Calculated properties

Ag₃AuY₄ (P4/mmm), neutral gold self-interstitial, simulation box of 32 atoms | r²SCAN | density of states within about 0.4 eV of the Fermi level: 0.621 states/eV per atom
Cr₂Y₂C₃(010) slab (C2/m), 8.4 Å thick layer | rMS-RPBEl (remark: doubtful: it includes the strain energy of another functional's geometry) | surface energy: 1.94 J/m²
NiCoRu(100) slab (C2/m), 15.7 Å thick layer | HSE06 | density of states within about 0.2 eV of the Fermi level: 0.343 states/eV per atom | spin polarisation near the Fermi level: -12.87 % | largest spin moment on one atom: 2.160 μB
Cu₂La₂Mg(101) slab (P4/mbm), 3.5 Å thick layer | r²SCAN | surface energy: 1.08 J/m²
Cd₂Th(11-20) slab (P6/mmm), 12.5 Å thick layer | HSE06 (remark: doubtful) | density of states within about 0.2 eV of the Fermi level: 0.729 states/eV per atom
Pd₅ScSb (P4/mmm), neutral scandium-on-antimony antisite defect, simulation box of 28 atoms | AM05 | density of states within about 0.4 eV of the Fermi level: 0.257 states/eV per atom
Co4PtAl5 (P4/mmm) | r²SCAN+rVV10 | density of states within about 0.4 eV of the Fermi level: 0.365 states/eV per atom
SnCu₂S₂Se(110) slab (Cmc2₁), 17.3 Å thick layer | HLE17 | calculated band gap: 0.23 eV
Sc2Rh4Pt2B (I4/mmm), (101) surface, 9.2 Å film | PBEsol | surface energy: 2.33 J/m²
GaCo₂Ge (Fm-3m) | LDA (remark: doubtful: it includes the strain energy of another functional's geometry) | formation energy: -0.18 eV per atom
Ga₃AgAu₄Ca₂ (P-4m2), aluminum-on-gallium substitution (8-fold site), Al doping level: 8.33% | HSE06 | density of states within about 0.4 eV of the Fermi level: 0.347 states/eV per atom
α-UO₃(10-10) slab (P-3m1), 9.8 Å thick layer | PBEsol+U (remark: doubtful: it includes the strain energy of another functional's geometry) | surface energy: 0.64 J/m²
ordered Ba₀.₂₅Sr₀.₇₅O (Cmmm), yttrium-on-barium substitution, substituted fraction x = 1/4 | PBEsol | substitution energy: -1.15 eV
Pd₇Pt₂(11-20) slab (P-31m), 9.5 Å thick layer | HISS | calculated band gap: 0.00 eV
ZnLaMg (P31m), nickel-on-zinc substitution (next to 6 La and 3 Mg), substituted fraction x = 1/9 | r²SCAN | substitution energy: 0.32 eV
FeSr₄SbO₈ (Cmmm), arsenic-on-oxygen substitution (next to 1 Fe), substituted fraction x = 1/16 | PBEsol (remark: not the ground state) | substitution energy: 5.01 eV